crystal, case, method, remark, shortest W–W bond length [Å], longest W–W bond length [Å], W–Co(ads) bond length [Å]
clean W(110), "surface W atom (bonded to 10 W, and to Co of the adsorbate; level with the adsorbate-free surface's top heavy atom; one of 4 alike) beside the adsorbed product of the step CoCp2 → Co(C5H5)* + C5H5*, at a coverage of 0.88/nm²", r²SCAN+rVV10, the product may have lower forms, 2.72, 3.25, 2.37